Computed values

At the r2SCAN+rVV10 with HSE06 band edges level, P-3m1 SiTe2(01-11) on Pbam PbZrO3(011) (remark: this method failed a lab check: a barrier's change between two metals on one substrate) shows a Schottky barrier to the conduction band of 1.97 eV and a Schottky barrier to the valence band of 1.57 eV.

According to r2SCAN+rVV10, Cr (110) bonded to SrMoO₄ (001) has an equilibrium interfacial distance d0 of 1.39 Å.

According to r2SCAN with HSE06 band edges, TiSi₂/InP (110) (remark: this method failed a lab check: a barrier's change between two contacts on one III–V crystal; this method failed a lab check: a barrier's change between two nitrides or other such compounds on Si or Ge) has a Schottky barrier to the conduction band of 0.22 eV and a Schottky barrier to the valence band of 1.11 eV.

At the r2SCAN+rVV10 with HSE06 band edges level, cubic VN (100) on top of tetragonal Cu₂HgSiTe₄ (001) (remark: this method failed a lab check: a barrier's change between two metals on one substrate) shows a Schottky barrier to the conduction band of 0.19 eV and a Schottky barrier to the valence band of 0.51 eV.

According to r2SCAN+rVV10, a cubic Pd₃Sn (110)/tetragonal CuBSe₂ (101) stack (remark: this method failed a lab check: work of separation) has a work of separation of 1.80 J/m2.

At the r2SCAN+rVV10 level, CuZn (110) bonded to Ta₂Si (101) shows a work of separation of 3.77 J/m2, an adhesion work (no more than twice the surface energy of the metal) of 3.23 J/m2, a wetting angle of 0 ° and an equilibrium interfacial distance d0 of 1.81 Å.

According to r2SCAN with HSE06 band edges, W3Hf on amorphous Al2O3 (remark: a learned potential made the glass; doubtful) has a Schottky barrier to the valence band of 4.59 eV.

At the r2SCAN+rVV10 level, W (110) bonded to Ca-terminated CaZrO₃ (010) (remark: this method failed a lab check: a work of adhesion's change between two substrates) shows a work of separation of 1.48 J/m2, an adhesion work (no more than twice the surface energy of the metal) of 1.48 J/m2 and a wetting angle of 128 °.

According to r2SCAN+rVV10, In(101) on Si2N2O(110) (sinoite structure) has an equilibrium interfacial distance d0 of 2.30 Å.

At the r2SCAN+rVV10 level, 2L-TaNi₂Se₃ (remark: this method failed a lab check: work of separation) shows a work of separation of 0.346 J/m2.

At the r2SCAN with HSE06 band edges level, CuS₂/SiGe (100) (remark: this method failed its lab check) shows a Schottky barrier to the conduction band of 0.52 eV and a Schottky barrier to the valence band of 0.51 eV.

At the r2SCAN+rVV10 level, Fm-3m Rh(110) on P-3m1 Cs2PtC2(10-10) (remark: this method failed a lab check: work of separation) shows a work of separation of 0.54 J/m2.